Calculated properties

free-standing (101) slab of polar orthorhombic (Pca21) Hf0.5Zr0.5O2 with 8 cation layers, [001] polar axis, Hf and Zr on alternating atomic planes, adsorption of 1 H2O per face plus transfer of 1 H⁺ from the positive to the negative face in each 37 Å² cell by r²SCAN+rVV10 (remark: not checked against measurements) → mean cation Bader charge in cation layer 7 (counted from the polarization's positive face) 2.68 e, mean cation Bader charge in cation layer 8 (counted from the polarization's positive face) 2.64 e
freestanding (011)-oriented antipolar Pbca ZrO2 thin film with a thickness of 8 cation layers, Miller indices referred to a 10.1 × 5.3 × 5.1 Å cell, 3 H2O adsorbed per 74 Å² surface cell on each side by r²SCAN+rVV10 (remark: not checked against measurements; sensitive to the arrangement of H) → mean cation Bader charge in cation layer 7 (counted from the face with the higher vacuum level) 2.68 e, mean cation Bader charge in cation layer 8 (counted from the face with the higher vacuum level) 2.66 e